otherwise clean Si$_{0.5}$Ge$_{0.5}$(001)-(2×1) strained to the Si lattice constant (−2.0%), reaction SiH2CH3* → SiH2* + CH3* (decomposition of an adsorbed fragment; the group's CH3 moves to a surface Si atom that is three or more bonds from its site, and its Si atom bonds to a surface Ge atom that is two bonds from its site) at the two atoms of one dimer (Si-SiH2CH3 and Si-H), 2.36 nm² cell by transition-state theory on r2SCAN+rVV10 (remark: this method missed its lab check on barriers; a state with two lone dangling bonds may have a lower, spin-polarized form; one random arrangement of the alloy) -> log10 of the rate constant of crossing the barrier in s⁻¹ (from the start of the path, 400 °C) 3.0, log10 of the rate constant of crossing the barrier in s⁻¹ (from the start of the path, 600 °C) 5.1, log10 of the rate constant of crossing the barrier in s⁻¹ (from the start of the path, 800 °C) 6.4, log10 of the rate constant of crossing the barrier in s⁻¹ (from the start of the path, 1000 °C) 7.3
(101) surface of α-cristobalite SiO$_2$ with a single-silanol density of 4.9 nm⁻², etch step (*O)Si(OH)3 + H2O(g) + NH3(g) → *OH + NH3(g) + Si(OH)4(g) (H2O breaking the last Si-O back bond, with NH3 as the proton's relay; once the site has reacted with 2 H2O), 1.63 nm² cell by transition-state theory on HSE06-D3(BJ)//r2SCAN+rVV10 (remark: r2SCAN+rVV10 missed its lab check on barriers; the products lie above the transition state) -> log10 of the rate constant of crossing the barrier in s⁻¹ (from the adsorbed state, 25 °C) -8.3, log10 of the rate constant of crossing the barrier in s⁻¹ (from the adsorbed state, 250 °C) 0.3, log10 of the rate constant of crossing the barrier in s⁻¹ (from the adsorbed state, 600 °C) 4.9